{"formula": "Cs4RuO4", "sg": "C2/m", "case": "(010) surface, 13.2 Å film", "xc": "LDA", "remark": "doubtful: it includes the strain energy of another functional's geometry", "surface formation energy [J m⁻²]": 0.5}
{"formula": "Pb4SnSSe4", "sg": "R3m", "case": "(11-20) surface, 8.5 Å film", "xc": "r²SCAN", "surface formation energy [J m⁻²]": 0.2}
{"formula": "Ti3CrRu4", "sg": "P4/mmm", "case": "(110) surface, 8.6 Å film", "xc": "r²SCAN", "surface formation energy [J m⁻²]": 2.7}
{"formula": "Mg4La5Al", "sg": "P4/mmm", "case": "(110) surface, 10.9 Å film", "xc": "HSE12s", "remark": "doubtful: it includes the strain energy of another functional's geometry", "surface formation energy [J m⁻²]": 0.8}